First-principles data

We ran DFT (LDA) on tetragonal InIr₂Ca₂(100) surface (space group P4/mbm, #127) (13.7 Å slab) (remark: doubtful: it includes the strain energy of another functional's geometry) and found that its surface energy σ is 1.5 J/m^2. When monoclinic Al₆Cu₂NiPt(010) surface (space group Cm, #8) (4.1 Å slab) is calculated with PET-OMat-S (machine-learned potential), the surface energy σ is 1.3 J/m^2. We ran DFT-HSE06 on orthorhombic BiIn₂IrO₈(010) surface (space group Cmmm, #65) (6.9 Å slab) (remark: not the ground state) and found that its surface energy σ is 0.5 J/m^2. We ran HISS on the (11-20) surface of RbCdInCl6 (space group P312) (6.7 Å film) (remark: doubtful: it includes the strain energy of another functional's geometry) and found that its surface energy σ is 0.1 J/m^2.